First-principles data

zinc-blende GaP (F-43m), neutral H interstitial, 32-atom cell, Ga-rich by GGA-PBE -> ΔEf 1.99 eV
rock-salt HfC (Fm-3m), neutral Hf vacancy, 32-atom cell, Hf-rich by PET-OMat-S (machine-learned potential) -> ΔEf 8.90 eV
RhPt (P4/mmm), neutral B interstitial, 32-atom cell, Rh-rich by GGA-PBE -> ΔEf -0.32 eV
Ga2Al3Sb4As (Cm), neutral native Al interstitial, 30-atom cell, from the pure elements by DFT-LDA (remark: doubtful: it includes the strain energy of another functional's geometry) -> ΔEf 1.12 eV